crystal & space group & theory & mean Bader charge (Ba) [e] & mean Bader charge (Bi) [e] & mean Bader charge (Se) [e] \\
\hline
Ba$_4$Bi$_6$Se$_{13}$ & P2$_1$/m, No. 11 & r²SCAN+rVV10 & 1.45 & 1.14 & -0.97 \\